DFT results

1. amorphous InGaZnO4 of low density (5.53 g/cm³), O atom (bonded to 2 In and 1 Ga; 2.38 Å from the defect) at an O vacancy (charge 0; the missing O was bonded to 1 In, 2 Ga and 1 Zn; nearest metals Zn at 1.5 Å, Ga at 1.7 Å, Ga at 2.3 Å, In at 2.4 Å and Ga at 3.7 Å): r²SCAN (remark: not checked against measurements; a learned potential made the glass; with the core hole its sign may differ) initial-state chemical shift of the O 1s binding energy from its mean in the defect-free film 0.15 eV, O 1s binding energy shift in the initial-state approximation, relative to the same atom without the defect 0.45 eV